| compound | case | method | remark | density of atomic contacts across the interface between film-side Hf and electrode-side Ir [per nm²] | length of the shortest contact between hafnium in the film and iridium in the electrode [angstrom] | average Hf(film)–Ir(electrode) bond length [angstrom] |
|---|---|---|---|---|---|---|
| short-circuited Ir(111)/Hf$_{0.5}$Zr$_{0.5}$O$_{2}$(111)/Ir(111) capacitor with the film in the ferroelectric Pca2_1 phase | 6 cation planes thick, ordered alloy, fcc Ir strained to fit the film, abrupt single-domain model, polarization counted from cubic fluorite, with 1/2 O removed for each outermost cation at its top interface, polarized away from the top interface, at the interface that the polarization points toward | r2SCAN+rVV10 | not checked against measurements | 13.3 | 2.93 | 3.26 |